Relaxed structures from a DFT study of Ir on Zn's site in MgZnO2 (Pmc21)

They can include metastable forms and reference structures, such as a clean host or a free molecule. Learned potentials proposed many of the starting structures, and made any amorphous part.

A periodic cell (IrMg16O32Zn15, charge +1, atomic moments summing to 1.8 μB), relaxed in r2SCAN with forces of up to 0.19 eV/Å left:
64
Lattice="-6.5291 5.614 5.1527 -6.5291 5.614 -5.1527 -6.5291 -5.614 5.1527" pbc="T T T"
Mg -6.554 4.559 -2.629
Mg -9.797 4.676 -2.555
O -8.188 3.732 -1.991
O -4.902 3.759 -1.979
O -9.833 6.542 -1.962
Mg -6.534 0.96 -0.017
Mg -3.282 0.96 -0.015
Zn -8.154 3.751 -0.014
Zn -4.902 3.75 0.01
Mg -13.065 6.594 0.007
Mg -9.818 6.597 0
Zn -11.431 9.354 -0.021
Mg -13.097 0.944 0.093
Mg -9.786 0.949 0.109
Zn -11.434 3.776 0.075
O -8.148 1.88 0.572
O -4.908 1.864 0.574
O -13.08 4.711 0.578
O -9.784 4.713 0.568
O -6.533 4.701 0.627
O -11.44 7.49 0.604
O -13.072 10.283 0.573
O -11.45 1.867 0.714
Mg -9.787 -1.025 2.536
Zn -14.81 1.916 2.536
Zn -8.069 1.922 2.539
Mg -13.097 4.701 2.537
Mg -9.741 4.714 2.526
Mg -6.542 -0.933 2.595
Zn -4.912 1.878 2.558
Mg -16.332 4.672 2.593
Mg -6.522 4.669 2.598
Zn -14.707 7.479 2.584
Zn -11.43 7.484 2.585
Ir -11.492 1.85 2.853
O -13.257 0.809 3.105
O -9.639 0.854 3.095
O -11.406 3.911 3.119
O -8.152 -1.872 3.159
O -4.906 -1.858 3.184
O -6.516 0.93 3.194
O -14.69 3.766 3.162
O -8.164 3.773 3.164
O -4.897 3.755 3.153
O -16.346 6.543 3.239
O -13.074 6.548 3.17
O -9.785 6.553 3.172
O -11.456 1.863 5.019
Zn -8.18 -1.857 5.137
Mg -13.154 0.9 5.094
Mg -9.74 0.916 5.078
Zn -14.682 3.745 5.15
Zn -8.188 3.738 5.148
Zn -11.43 3.841 5.157
O -8.198 -3.731 5.724
O -14.696 1.865 5.747
O -16.327 4.672 5.735
O -9.804 -0.901 5.772
O -8.189 1.862 5.751
O -13.065 4.705 5.773
O -9.8 4.705 5.777
Zn -14.689 1.875 7.731
Zn -11.433 1.882 8.08
O -13.052 0.93 8.38

A periodic cell (IrMg16O32Zn15, charge -1), relaxed in r2SCAN with forces of up to 0.28 eV/Å left:
64
Lattice="-6.5291 5.614 5.1527 -6.5291 5.614 -5.1527 -6.5291 -5.614 5.1527" pbc="T T T"
Mg -6.531 4.656 -2.563
O -4.94 3.644 -1.991
O -8.192 3.759 -2.023
O -9.872 6.553 -2.005
Mg -6.489 0.912 -0.051
Mg -3.276 0.928 -0.046
Zn -4.89 3.747 0.006
Zn -8.12 3.8 -0.04
Zn -11.44 3.894 -0.007
Mg -9.79 6.604 -0.04
Zn -11.455 9.358 0.008
Mg -13.055 1.008 0.146
Mg -9.8 1.044 0.095
O -8.065 1.899 0.436
O -4.891 1.848 0.547
O -13.146 4.761 0.508
O -11.466 2.058 0.642
O -9.754 4.749 0.552
O -6.495 4.739 0.617
O -11.455 7.462 0.55
O -13.046 10.326 0.625
Mg -9.833 -1.126 2.527
Mg -3.281 -0.928 2.536
Zn -4.952 1.886 2.531
Zn -8.22 2.003 2.466
Mg -13.131 4.619 2.464
Mg -9.755 4.571 2.516
Zn -11.445 7.39 2.539
Mg -6.576 -0.924 2.562
Ir -10.696 1.837 2.587
Zn -14.729 1.865 2.562
Mg -6.466 4.748 2.592
Mg -16.337 4.654 2.713
Zn -14.687 7.483 2.652
O -11.489 3.759 2.994
O -8.165 -1.933 3.127
O -6.62 0.979 3.102
O -13.068 6.458 3.141
O -9.803 6.467 3.138
O -4.921 -1.781 3.166
O -13.244 0.847 3.179
O -14.704 3.741 3.189
O -4.914 3.742 3.191
O -8.057 3.87 3.194
O -16.359 6.559 3.235
O -9.716 0.492 3.54
Zn -11.431 3.686 5.023
Zn -8.236 -1.86 5.114
Mg -13.048 0.981 5.078
Mg -6.6 1.013 5.078
Zn -14.667 3.736 5.163
Zn -8.156 3.757 5.152
Mg -9.811 0.902 5.415
O -8.218 -3.738 5.717
O -16.324 4.703 5.718
O -13.028 4.669 5.734
O -9.832 4.671 5.707
O -14.688 1.86 5.756
O -11.456 1.879 5.813
O -8.179 1.895 5.808
O -9.816 -0.987 5.917
Zn -14.669 1.791 7.743
Zn -11.446 1.947 7.794
O -13.018 0.965 8.45

A periodic cell (IrMg16O32Zn15, charge -1, atomic moments summing to 1.9 μB), relaxed in r2SCAN with forces of up to 0.23 eV/Å left:
64
Lattice="-6.5291 5.614 5.1527 -6.5291 5.614 -5.1527 -6.5291 -5.614 5.1527" pbc="T T T"
Mg -6.49 4.711 -2.582
O -4.902 3.696 -1.994
O -8.153 3.81 -2.007
O -9.822 6.549 -1.989
Mg -3.299 0.932 -0.051
Mg -6.524 0.928 -0.019
Zn -11.461 3.824 0.017
Zn -8.145 3.788 -0.025
Zn -4.892 3.751 0
Mg -9.798 6.582 -0.02
Zn -11.453 9.361 -0.007
Mg -13.107 0.981 0.063
Mg -9.85 1.014 0.097
O -8.123 1.892 0.512
O -11.528 1.973 0.542
O -13.137 4.753 0.543
O -4.908 1.858 0.555
O -9.784 4.719 0.576
O -6.512 4.743 0.577
O -11.447 7.472 0.563
O -13.063 10.318 0.603
Mg -9.789 -1.071 2.517
Mg -3.276 -0.933 2.548
Zn -14.725 1.898 2.544
Zn -8.169 1.928 2.51
Zn -4.907 1.877 2.544
Mg -9.824 4.569 2.544
Mg -13.123 4.657 2.51
Mg -6.556 -0.944 2.581
Ir -10.843 1.609 2.646
Mg -6.519 4.697 2.555
Zn -11.453 7.43 2.554
Mg -16.353 4.681 2.677
Zn -14.696 7.523 2.653
O -8.154 -1.948 3.132
O -13.133 0.965 3.118
O -6.537 0.952 3.132
O -11.518 3.798 3.103
O -9.817 6.477 3.134
O -4.905 -1.806 3.175
O -4.929 3.749 3.166
O -14.723 3.766 3.167
O -8.125 3.793 3.166
O -13.083 6.513 3.17
O -16.345 6.571 3.235
O -9.392 0.589 3.485
Zn -8.228 -1.851 5.121
Mg -13.027 1.002 5.071
Mg -6.581 1.002 5.104
Zn -14.664 3.732 5.142
Zn -11.446 3.699 5.068
Zn -8.168 3.76 5.151
Mg -9.787 0.948 5.362
O -8.24 -3.737 5.706
O -14.683 1.848 5.723
O -16.317 4.675 5.698
O -9.825 4.683 5.725
O -11.443 1.874 5.834
O -8.156 1.912 5.819
O -13.056 4.685 5.761
O -9.827 -0.945 5.868
Zn -14.69 1.791 7.713
Zn -11.464 1.912 7.816
O -13.063 0.912 8.387

A periodic cell (IrMg16O32Zn15, charge -3), relaxed in r2SCAN with forces of up to 0.33 eV/Å left:
64
Lattice="-6.5291 5.614 5.1527 -6.5291 5.614 -5.1527 -6.5291 -5.614 5.1527" pbc="T T T"
Mg -6.55 4.624 -2.565
O -4.936 3.629 -2.038
O -8.211 3.752 -1.986
O -9.864 6.584 -2.003
Mg -3.28 0.93 -0.059
Zn -4.877 3.745 -0.058
Mg -6.516 0.902 -0.033
Zn -8.152 3.74 0.003
Mg -9.784 6.59 -0.047
Zn -11.484 9.354 -0.045
Mg -13.097 0.928 0.085
Mg -9.786 0.952 0.116
Zn -11.42 3.772 0.127
O -11.452 1.868 0.166
O -4.9 1.854 0.526
O -13.144 4.738 0.511
O -6.491 4.713 0.524
O -11.453 7.451 0.531
O -8.101 1.854 0.556
O -9.747 4.752 0.575
O -13.083 10.258 0.626
Mg -9.808 -1.185 2.482
Zn -4.957 1.879 2.517
Mg -13.213 4.741 2.466
Mg -6.416 4.757 2.483
Zn -11.459 7.355 2.528
Mg -6.549 -0.936 2.563
Mg -3.285 -0.91 2.58
Zn -14.706 1.868 2.552
Zn -8.319 1.986 2.592
Mg -9.736 4.586 2.565
Zn -14.758 7.51 2.574
Ir -10.759 2.239 3.015
O -8.132 -1.967 3.101
O -6.588 0.971 3.104
O -14.738 3.752 3.134
O -4.881 3.753 3.128
O -7.963 3.916 3.145
O -11.564 4.191 3.078
O -9.778 6.525 3.126
O -4.908 -1.725 3.228
O -13.271 0.807 3.169
O -13.132 6.571 3.157
O -9.594 0.484 3.25
O -16.259 6.49 3.266
Zn -8.224 -1.865 5.073
Mg -12.973 1.01 5.063
Mg -9.875 1.007 5.136
Mg -6.586 0.981 5.06
Zn -11.34 3.567 5.077
Zn -14.63 3.735 5.112
Zn -8.23 3.72 5.071
O -8.221 -3.735 5.71
O -14.672 1.855 5.693
O -16.326 4.616 5.69
O -13.018 4.654 5.745
O -9.816 -0.924 5.781
O -8.176 1.856 5.755
O -9.793 4.723 5.778
O -11.477 1.77 6.089
Mg -9.808 -0.927 7.736
Zn -14.636 1.777 7.676
Zn -11.425 1.924 8.07
O -13.1 0.89 8.414

A periodic cell (IrMg16O32Zn15, charge -2, atomic moments summing to 1 μB), relaxed in r2SCAN with forces of up to 0.36 eV/Å left:
64
Lattice="-6.5291 5.614 5.1527 -6.5291 5.614 -5.1527 -6.5291 -5.614 5.1527" pbc="T T T"
Mg -6.547 4.633 -2.565
O -8.202 3.742 -2.003
O -4.918 3.67 -2.026
O -9.862 6.57 -2.012
Mg -9.796 6.59 -0.054
Mg -6.518 0.912 -0.036
Mg -3.284 0.927 -0.05
Mg -9.785 0.956 0.046
Zn -8.154 3.747 -0.02
Zn -4.883 3.742 -0.041
Zn -11.462 9.363 -0.031
Mg -13.094 0.934 0.065
Zn -11.418 3.775 0.059
O -11.447 1.873 0.168
O -8.117 1.857 0.545
O -4.904 1.853 0.535
O -13.114 4.736 0.532
O -11.454 7.461 0.533
O -9.757 4.745 0.563
O -6.504 4.692 0.554
O -13.071 10.272 0.624
Mg -9.798 -1.123 2.507
Zn -4.95 1.879 2.525
Zn -8.264 1.987 2.547
Mg -9.723 4.631 2.536
Mg -13.173 4.725 2.487
Mg -6.444 4.728 2.514
Zn -11.444 7.402 2.526
Mg -6.548 -0.932 2.552
Mg -3.279 -0.921 2.563
Zn -14.702 1.86 2.557
Zn -14.733 7.499 2.563
Ir -10.797 2.21 3.012
O -8.14 -1.928 3.12
O -6.593 0.968 3.106
O -14.716 3.749 3.138
O -4.884 3.75 3.141
O -11.519 4.087 3.096
O -9.789 6.53 3.134
O -4.91 -1.746 3.185
O -13.265 0.809 3.198
O -8.011 3.871 3.156
O -16.268 6.49 3.212
O -13.101 6.56 3.151
O -9.618 0.591 3.264
Zn -8.19 -1.878 5.099
Mg -13.025 0.979 5.1
Mg -6.58 0.979 5.068
Zn -11.379 3.576 5.141
Zn -14.653 3.733 5.118
Zn -8.193 3.731 5.105
Mg -9.878 0.978 5.211
O -8.216 -3.747 5.716
O -14.697 1.861 5.71
O -8.184 1.858 5.737
O -16.321 4.65 5.712
O -13.027 4.658 5.731
O -9.803 4.694 5.749
O -9.804 -0.94 5.775
O -11.497 1.778 6.046
Mg -9.8 -0.953 7.732
Zn -14.655 1.814 7.69
Zn -11.446 1.905 8.032
O -13.12 0.886 8.396

A periodic cell (IrMg16O32Zn15, atomic moments summing to 0.9 μB), relaxed in r2SCAN with forces of up to 0.17 eV/Å left:
64
Lattice="-6.5291 5.614 5.1527 -6.5291 5.614 -5.1527 -6.5291 -5.614 5.1527" pbc="T T T"
Mg -6.51 4.695 -2.574
O -4.917 3.704 -1.986
O -8.161 3.788 -2.008
O -9.816 6.534 -1.991
Mg -6.523 0.929 -0.019
Mg -3.295 0.938 -0.036
Mg -9.829 1.021 0.045
Zn -4.904 3.745 0.009
Zn -8.14 3.79 -0.026
Zn -11.458 3.863 0.002
Mg -9.792 6.587 -0.02
Zn -11.454 9.361 -0.003
Mg -13.09 0.99 0.097
O -8.133 1.888 0.524
O -13.138 4.747 0.536
O -4.911 1.856 0.564
O -9.78 4.72 0.574
O -6.517 4.744 0.593
O -11.437 7.476 0.569
O -13.059 10.325 0.613
O -11.491 2.008 0.667
Mg -9.793 -1.118 2.531
Mg -3.278 -0.946 2.54
Zn -8.123 1.945 2.51
Mg -13.151 4.643 2.494
Mg -9.805 4.6 2.534
Mg -6.549 -0.954 2.571
Ir -10.844 1.776 2.628
Zn -14.714 1.881 2.562
Zn -4.902 1.87 2.551
Mg -6.514 4.707 2.575
Zn -11.456 7.437 2.556
Zn -14.676 7.507 2.638
Mg -16.357 4.658 2.667
O -11.524 3.716 3.017
O -8.15 -1.937 3.137
O -6.549 0.939 3.134
O -13.091 0.964 3.116
O -9.821 6.482 3.145
O -4.905 -1.83 3.176
O -4.931 3.741 3.175
O -14.73 3.752 3.184
O -8.13 3.794 3.17
O -13.071 6.487 3.169
O -16.352 6.566 3.2
O -9.549 0.628 3.431
Zn -8.221 -1.871 5.123
Mg -13.046 0.992 5.078
Mg -6.563 1 5.108
Zn -11.456 3.711 5.065
Zn -14.688 3.745 5.157
Zn -8.162 3.762 5.157
Mg -9.772 0.917 5.392
O -8.226 -3.744 5.724
O -14.684 1.861 5.739
O -16.337 4.718 5.731
O -13.05 4.678 5.744
O -9.839 4.671 5.705
O -11.431 1.869 5.769
O -8.153 1.9 5.797
O -9.82 -0.964 5.857
Zn -14.684 1.792 7.729
Zn -11.465 1.91 7.759
O -13.04 0.933 8.415

A periodic cell (IrMg16O32Zn15, atomic moments summing to 2.7 μB), relaxed in r2SCAN with forces of up to 0.17 eV/Å left:
64
Lattice="-6.5291 5.614 5.1527 -6.5291 5.614 -5.1527 -6.5291 -5.614 5.1527" pbc="T T T"
Mg -6.53 4.655 -2.583
O -4.899 3.746 -1.986
O -8.17 3.763 -1.99
O -9.801 6.535 -1.973
Mg -9.812 0.968 -0.014
Mg -6.538 0.952 -0.004
Mg -3.284 0.954 -0.018
Zn -4.902 3.745 0.004
Zn -11.448 3.804 -0.025
Zn -8.169 3.756 -0.008
Mg -9.795 6.578 -0.004
Zn -11.437 9.362 0
O -11.475 1.904 0.444
O -8.171 1.866 0.575
O -4.91 1.86 0.579
O -13.085 4.722 0.591
O -9.801 4.705 0.593
O -6.535 4.703 0.593
O -11.426 7.482 0.588
O -13.065 10.309 0.602
Mg -9.771 -1.037 2.561
Mg -6.539 -0.948 2.581
Mg -3.266 -0.944 2.563
Ir -11.185 1.778 2.608
Zn -14.724 1.891 2.559
Zn -8.104 1.893 2.553
Zn -4.888 1.868 2.567
Mg -16.345 4.652 2.607
Mg -13.107 4.684 2.557
Mg -9.803 4.66 2.562
Mg -6.534 4.659 2.565
Zn -14.694 7.499 2.593
Zn -11.437 7.475 2.574
O -4.899 -1.845 3.141
O -8.141 -1.905 3.164
O -13.148 0.903 3.176
O -6.504 0.924 3.176
O -4.917 3.745 3.169
O -14.71 3.761 3.172
O -8.168 3.758 3.159
O -11.472 3.853 3.183
O -16.33 6.536 3.163
O -13.07 6.543 3.182
O -9.801 6.532 3.166
O -9.543 0.753 3.315
Mg -6.572 -4.667 5.149
Zn -8.175 -1.868 5.147
Mg -13.058 0.967 5.14
Mg -6.535 0.978 5.143
Zn -14.69 3.748 5.154
Zn -11.44 3.749 5.169
Zn -8.167 3.75 5.152
Mg -9.77 0.932 5.261
O -8.193 -3.751 5.729
O -14.693 1.867 5.734
O -16.33 4.706 5.749
O -9.799 4.7 5.745
O -9.804 -0.947 5.798
O -11.423 1.86 5.755
O -8.149 1.883 5.765
O -13.072 4.703 5.766
Zn -14.687 1.844 7.719
Zn -11.451 1.877 7.758
O -13.068 0.901 8.332

A periodic cell (IrMg16O32Zn15, charge +2, atomic moments summing to 0.9 μB), relaxed in r2SCAN with forces of up to 0.33 eV/Å left:
64
Lattice="-6.5291 5.614 5.1527 -6.5291 5.614 -5.1527 -6.5291 -5.614 5.1527" pbc="T T T"
Mg -6.559 4.527 -2.651
Mg -9.793 4.665 -2.55
O -8.182 3.724 -1.991
O -4.896 3.786 -1.983
O -9.826 6.535 -1.964
Mg -13.113 0.938 0.05
Mg -6.531 0.96 -0.015
Mg -3.292 0.955 -0.012
Zn -8.147 3.744 -0.018
Zn -4.896 3.747 0.011
Mg -13.067 6.587 0.013
Mg -9.833 6.593 0.003
Zn -11.415 9.355 -0.021
Mg -9.799 0.959 0.083
Zn -11.428 3.767 0.065
O -8.158 1.869 0.572
O -4.909 1.866 0.584
O -13.063 4.699 0.592
O -9.782 4.703 0.56
O -6.532 4.683 0.634
O -11.447 7.494 0.605
O -13.062 10.293 0.565
O -11.482 1.845 0.77
Mg -9.792 -0.986 2.538
Zn -14.861 1.934 2.508
Zn -8.037 1.964 2.519
Mg -13.063 4.692 2.542
Mg -9.692 4.71 2.508
Mg -6.537 -0.937 2.582
Zn -4.918 1.876 2.565
Mg -16.309 4.672 2.583
Mg -6.492 4.668 2.604
Zn -14.693 7.467 2.59
Zn -11.419 7.498 2.581
Ir -11.543 1.813 2.896
O -13.216 0.821 3.108
O -9.754 1.02 3.083
O -11.324 3.754 3.081
O -4.908 -1.866 3.182
O -8.167 -1.832 3.162
O -6.543 0.926 3.192
O -14.657 3.756 3.159
O -8.134 3.782 3.172
O -4.867 3.751 3.155
O -16.353 6.547 3.22
O -13.049 6.532 3.173
O -9.8 6.533 3.175
O -11.504 1.849 5.026
Zn -8.171 -1.851 5.142
Mg -9.756 0.947 5.13
Mg -13.194 0.882 5.158
Zn -14.691 3.747 5.154
Zn -8.175 3.741 5.15
Zn -11.416 3.831 5.19
O -8.198 -3.735 5.718
O -16.32 4.697 5.745
O -9.798 -0.887 5.754
O -14.724 1.872 5.759
O -8.186 1.866 5.755
O -13.05 4.693 5.752
O -9.798 4.695 5.777
Zn -14.721 1.902 7.746
Zn -11.44 1.88 8.042
O -13.063 0.944 8.347

A periodic cell (IrMg16O32Zn15, atomic moments summing to 2.7 μB), relaxed in r2SCAN with forces of up to 0.21 eV/Å left:
64
Lattice="-6.5291 5.614 5.1527 -6.5291 5.614 -5.1527 -6.5291 -5.614 5.1527" pbc="T T T"
Mg -6.558 4.523 -2.589
Mg -9.792 4.653 -2.534
O -8.193 3.684 -1.969
O -4.895 3.726 -1.969
O -9.821 6.531 -1.955
Mg -13.063 0.949 0.019
Mg -6.524 0.947 0.007
Mg -3.266 0.943 0.024
Zn -8.146 3.73 0.011
Zn -4.899 3.739 0.02
Zn -11.419 3.762 0.018
Mg -13.066 6.568 0.019
Mg -9.795 6.578 0.011
Zn -11.41 9.347 0.016
Mg -9.781 0.94 0.051
O -11.419 1.872 0.523
O -8.146 1.851 0.604
O -4.896 1.853 0.598
O -13.06 4.697 0.617
O -9.772 4.704 0.601
O -11.432 7.468 0.611
O -13.056 10.293 0.608
O -6.524 4.656 0.67
Mg -9.8 -0.969 2.595
Mg -6.532 -0.951 2.597
Zn -14.738 1.879 2.585
Zn -8.154 1.866 2.586
Zn -4.91 1.86 2.584
Mg -6.512 4.637 2.631
Mg -16.325 4.651 2.593
Mg -13.056 4.663 2.583
Mg -9.718 4.698 2.563
Zn -14.72 7.429 2.592
Zn -11.413 7.454 2.598
Ir -11.716 1.895 2.756
O -8.159 -1.857 3.188
O -4.905 -1.859 3.18
O -9.749 0.897 3.195
O -6.529 0.916 3.202
O -8.146 3.74 3.191
O -4.881 3.733 3.188
O -14.688 3.751 3.183
O -11.353 3.912 3.217
O -16.335 6.502 3.226
O -13.062 6.529 3.191
O -9.775 6.542 3.21
O -13.293 0.694 3.301
Zn -8.162 -1.868 5.171
Mg -9.811 0.955 5.161
Zn -14.683 3.743 5.173
Zn -8.177 3.734 5.171
Zn -11.412 3.75 5.219
Mg -13.086 0.915 5.263
O -8.167 -3.755 5.759
O -9.797 -0.92 5.772
O -14.704 1.869 5.782
O -11.439 1.853 5.795
O -8.174 1.851 5.757
O -16.319 4.678 5.781
O -13.056 4.693 5.777
O -9.78 4.696 5.803
Zn -14.685 1.881 7.769
Zn -11.42 1.864 7.795
O -13.063 0.905 8.348

A periodic cell (IrMg16O32Zn15, charge -1, atomic moments summing to 1.9 μB), relaxed in r2SCAN with forces of up to 0.29 eV/Å left:
64
Lattice="-6.5291 5.614 5.1527 -6.5291 5.614 -5.1527 -6.5291 -5.614 5.1527" pbc="T T T"
Mg -6.498 4.664 -2.591
O -4.915 3.642 -2.02
O -8.168 3.795 -2.03
O -9.854 6.559 -2.011
Mg -6.477 0.913 -0.063
Mg -3.261 0.941 -0.047
Mg -9.775 0.971 0.031
Zn -4.845 3.749 -0.023
Zn -8.106 3.812 -0.049
Zn -11.429 3.882 0.006
Mg -9.782 6.591 -0.043
Zn -11.471 9.326 -0.004
Mg -13.054 0.98 0.088
O -8.071 1.902 0.374
O -4.884 1.847 0.545
O -11.44 2.008 0.55
O -13.126 4.744 0.521
O -11.455 7.434 0.536
O -9.748 4.734 0.565
O -6.469 4.734 0.582
O -13.055 10.31 0.595
Zn -8.274 1.968 2.392
Mg -9.831 -1.069 2.466
Mg -3.273 -0.925 2.534
Ir -10.774 1.518 2.475
Zn -14.706 1.854 2.546
Zn -4.969 1.865 2.525
Mg -13.084 4.621 2.491
Mg -9.778 4.618 2.537
Zn -11.433 7.393 2.528
Mg -6.567 -0.921 2.562
Mg -6.497 4.709 2.559
Zn -14.657 7.512 2.667
Mg -16.328 4.597 2.76
O -8.177 -1.893 3.12
O -13.143 0.892 3.129
O -6.664 0.977 3.098
O -11.446 3.833 3.087
O -8.106 3.808 3.148
O -13.062 6.477 3.132
O -9.777 6.507 3.137
O -4.914 -1.772 3.177
O -14.661 3.717 3.179
O -4.944 3.718 3.18
O -16.354 6.545 3.151
O -9.944 0.452 3.747
Zn -11.407 3.71 5.035
Zn -8.23 -1.859 5.121
Mg -13.003 0.982 5.065
Mg -6.609 0.998 5.08
Zn -14.603 3.694 5.146
Zn -8.167 3.749 5.126
Mg -9.821 0.903 5.607
O -16.293 4.621 5.616
O -8.188 -3.745 5.707
O -14.661 1.824 5.735
O -9.8 4.694 5.72
O -11.468 1.916 5.848
O -8.168 1.903 5.814
O -13.024 4.685 5.752
O -9.796 -1.03 5.968
Zn -14.663 1.826 7.722
Zn -11.481 1.956 7.818
O -13.042 0.932 8.413

A periodic cell (IrMg16O32Zn15, charge -1, atomic moments summing to 1.9 μB), relaxed in r2SCAN with forces of up to 0.27 eV/Å left:
64
Lattice="-6.5291 5.614 5.1527 -6.5291 5.614 -5.1527 -6.5291 -5.614 5.1527" pbc="T T T"
Mg -6.547 4.513 -2.635
Mg -9.774 4.674 -2.58
O -8.186 3.656 -2.02
O -4.893 3.701 -1.998
O -9.808 6.573 -2.027
Mg -6.513 0.936 -0.051
Mg -9.764 6.619 -0.056
Mg -3.279 0.932 -0.021
Zn -11.403 3.821 0.013
Zn -8.11 3.758 -0.035
Zn -4.905 3.752 -0.004
Zn -11.406 9.373 -0.013
Mg -13.021 1.019 0.088
Mg -9.773 0.99 0.065
O -11.366 1.967 0.516
O -9.724 4.758 0.536
O -8.103 1.876 0.56
O -4.9 1.861 0.55
O -13.077 4.723 0.58
O -11.421 7.482 0.558
O -13.062 10.307 0.563
O -6.507 4.678 0.69
Mg -6.527 -0.927 2.542
Zn -14.706 1.941 2.519
Zn -4.913 1.883 2.539
Mg -13.039 4.562 2.548
Mg -9.711 4.673 2.499
Zn -11.401 7.434 2.547
Mg -9.835 -0.893 2.581
Zn -8.155 1.899 2.553
Zn -14.7 7.397 2.562
Ir -12.035 1.729 2.748
Mg -6.505 4.693 2.652
O -8.175 -1.803 3.143
O -9.742 0.973 3.139
O -11.309 3.805 3.082
O -13.034 6.476 3.133
O -4.898 -1.789 3.169
O -6.521 0.938 3.16
O -14.754 3.809 3.164
O -8.123 3.773 3.166
O -4.881 3.756 3.16
O -16.331 6.533 3.235
O -9.773 6.521 3.166
O -13.475 0.565 3.412
Zn -8.181 -1.828 5.127
Mg -9.834 1.005 5.089
Mg -6.538 0.968 5.13
Zn -11.419 3.691 5.072
Zn -8.182 3.743 5.14
Zn -14.698 3.764 5.146
Mg -13.073 0.955 5.312
O -8.208 -3.722 5.678
O -9.817 -0.873 5.727
O -8.174 1.859 5.726
O -13.035 4.685 5.715
O -14.707 1.907 5.796
O -16.328 4.712 5.766
O -9.803 4.685 5.75
O -11.419 1.871 5.855
Mg -9.823 -0.905 7.703
Zn -14.691 1.917 7.784
Zn -11.409 1.925 7.834
O -13.059 0.958 8.384

A periodic cell (IrMg16O32Zn15, charge -2, atomic moments summing to 0.9 μB), relaxed in r2SCAN with forces of up to 0.24 eV/Å left:
64
Lattice="-6.5291 5.614 5.1527 -6.5291 5.614 -5.1527 -6.5291 -5.614 5.1527" pbc="T T T"
Mg -6.537 4.656 -2.558
O -4.929 3.657 -2.005
O -8.195 3.755 -2.006
O -9.865 6.561 -2.007
Mg -6.511 0.903 -0.035
Mg -3.282 0.923 -0.044
Zn -4.887 3.746 -0.014
Zn -11.442 3.814 0.041
Zn -8.148 3.764 -0.021
Mg -9.798 6.592 -0.046
Zn -11.455 9.362 0.001
Mg -13.078 0.974 0.088
Mg -9.821 1.023 0.108
O -11.479 1.947 0.433
O -4.9 1.848 0.539
O -8.092 1.871 0.505
O -13.145 4.757 0.518
O -11.458 7.459 0.548
O -9.762 4.746 0.559
O -6.503 4.709 0.589
O -13.06 10.302 0.634
Mg -9.815 -1.124 2.519
Zn -4.943 1.886 2.529
Zn -8.23 2.005 2.531
Mg -9.741 4.569 2.535
Mg -13.157 4.673 2.476
Zn -11.45 7.386 2.541
Mg -6.565 -0.932 2.556
Mg -3.28 -0.924 2.554
Zn -14.709 1.869 2.562
Mg -6.438 4.744 2.551
Zn -14.721 7.495 2.62
Mg -16.333 4.673 2.658
Ir -10.7 2.036 2.857
O -11.519 3.933 3.033
O -8.153 -1.949 3.121
O -6.588 0.973 3.106
O -9.804 6.484 3.142
O -4.915 -1.755 3.183
O -13.268 0.826 3.213
O -4.891 3.748 3.175
O -14.717 3.751 3.17
O -8.007 3.902 3.192
O -13.095 6.509 3.153
O -16.323 6.534 3.252
O -9.556 0.517 3.405
Zn -11.374 3.593 5.022
Zn -8.229 -1.861 5.099
Mg -13.048 0.977 5.104
Mg -6.597 1.001 5.073
Zn -8.176 3.747 5.134
Zn -14.658 3.742 5.151
Mg -9.848 0.954 5.282
O -8.224 -3.741 5.718
O -14.705 1.863 5.736
O -16.325 4.686 5.724
O -13.014 4.653 5.731
O -9.823 4.683 5.734
O -8.182 1.881 5.789
O -9.819 -0.951 5.858
O -11.493 1.82 5.946
Zn -14.676 1.786 7.719
Zn -11.442 1.941 7.905
O -13.063 0.929 8.41

A periodic cell (IrMg16O32Zn15, atomic moments summing to 2.7 μB), relaxed in r2SCAN with forces of up to 0.19 eV/Å left:
64
Lattice="-6.5291 5.614 5.1527 -6.5291 5.614 -5.1527 -6.5291 -5.614 5.1527" pbc="T T T"
Mg -6.555 4.635 -2.597
O -8.183 3.745 -1.999
O -4.906 3.757 -1.995
O -9.842 6.537 -1.974
Mg -9.794 0.968 -0.001
Mg -6.529 0.955 -0.023
Mg -3.284 0.956 -0.023
Zn -11.437 3.77 -0.001
Zn -8.169 3.763 -0.018
Zn -4.905 3.758 -0.004
Mg -9.808 6.584 -0.005
Zn -11.432 9.371 -0.008
O -11.437 1.883 0.497
O -8.153 1.876 0.561
O -4.907 1.872 0.571
O -13.076 4.713 0.592
O -9.796 4.712 0.59
O -6.537 4.703 0.606
O -11.436 7.492 0.585
O -13.067 10.319 0.591
Zn -14.816 1.925 2.535
Zn -8.058 1.929 2.531
Mg -9.787 -0.977 2.555
Mg -6.537 -0.945 2.573
Mg -3.278 -0.946 2.573
Zn -4.912 1.885 2.558
Mg -13.075 4.659 2.557
Mg -9.797 4.66 2.556
Mg -6.53 4.681 2.577
Zn -14.697 7.481 2.582
Zn -11.433 7.484 2.569
Ir -11.435 1.61 2.74
O -8.161 -1.869 3.154
O -4.908 -1.846 3.158
O -13.318 0.867 3.218
O -9.555 0.87 3.217
O -6.507 0.924 3.179
O -14.712 3.776 3.159
O -11.436 3.797 3.171
O -8.16 3.778 3.158
O -4.907 3.763 3.156
O -16.332 6.544 3.177
O -13.061 6.531 3.165
O -9.807 6.531 3.165
Zn -8.175 -1.848 5.134
Mg -6.536 0.971 5.148
Zn -14.695 3.754 5.149
Zn -8.17 3.755 5.148
Mg -6.551 -4.646 5.154
Mg -13.09 0.967 5.187
Mg -9.782 0.969 5.186
Zn -11.433 3.754 5.155
O -8.192 -3.735 5.716
O -16.328 4.706 5.742
O -9.805 -0.908 5.76
O -14.715 1.882 5.751
O -11.436 1.867 5.762
O -8.156 1.883 5.752
O -13.068 4.706 5.753
O -9.798 4.706 5.752
Mg -9.813 -0.933 7.731
Zn -14.701 1.869 7.734
Zn -11.441 1.884 7.761
O -13.072 0.927 8.333
